With r2SCAN meta-GGA, we obtain for AgF$_2$ (Cmce) a mean Bader effective charge Q$_B$ of Ag of 1.29 e and a mean Bader effective charge Q$_B$ of F of -0.64 e. With r²SCAN+rVV10, we obtain for Sr$_2$BiBr (R$\bar{3}$m) a principal component of the electric field gradient at the strontium site of 3.82 ×10²¹ V/m², a (V$_{xx}$ − V$_{yy}$)/V$_{zz}$ at the Sr site of 0.00, a size of the Sr NMR quadrupolar coupling C$_Q$ of 28.2 MHz, a highest pure quadrupole resonance frequency of strontium of 4.70 MHz, a principal component of the electric field gradient at the bismuth site of 17.9 ×10²¹ V/m² and a (V$_{xx}$ − V$_{yy}$)/V$_{zz}$ at the Bi site of 0.00. Calculations on RhSbS (P2$_1$3) with r2SCAN meta-GGA yield a principal component of the electric field gradient at the sulfur site of 3.96 ×10²¹ V/m², a (V$_{xx}$ − V$_{yy}$)/V$_{zz}$ at the S site of 0.00, a size of the S NMR quadrupolar coupling C$_Q$ of 6.65 MHz and a highest pure quadrupole resonance frequency of sulfur of 3.32 MHz. Calculations on ZnGa$_2$VO$_6$ (C2/c) with r²SCAN+U yield an opposite-spin valence band edge below the VBM of 1.48 eV and a conduction band edge splitting ΔE$_c$ between spin channels of 0.76 eV.